Formula	Symmetry	Functional	Remark	Theoretical electron–hole binding energy counted in the optical gap E_opt [eV]
Zn2AlO2N	Cmc21	the Wannier-Mott model (on r2SCAN's masses and permittivity)	by the Wannier-Mott model	0.18
TlGe3SbTe5	R3m	the Wannier-Mott model (on r2SCAN's masses and permittivity)	by the Wannier-Mott model	0.00
HgZn3Te4	Pmn21	the Wannier-Mott model (on r2SCAN's masses and permittivity)	by the Wannier-Mott model	0.01
tetragonal rutile tin dioxide	-	the Wannier-Mott model (on r2SCAN's masses and permittivity)	by the Wannier-Mott model	0.15
baddeleyite-type tantalum oxynitride	-	the Wannier-Mott model (on r2SCAN's masses and permittivity)	by the Wannier-Mott model	0.10
alacranite (As8S9)	P2/c	the Wannier-Mott model (on r2SCAN's masses and permittivity)	by the Wannier-Mott model	0.21
MgZrN2	I41/amd	the Wannier-Mott model (on r2SCAN's masses and permittivity)	by the Wannier-Mott model	0.04
CuAu-ordered Ga2AsP	P-4m2	the Wannier-Mott model (on r2SCAN's masses and permittivity)	by the Wannier-Mott model	0.01
BaSn3O4	P-62c	the Wannier-Mott model (on r2SCAN's masses and permittivity)	by the Wannier-Mott model	0.15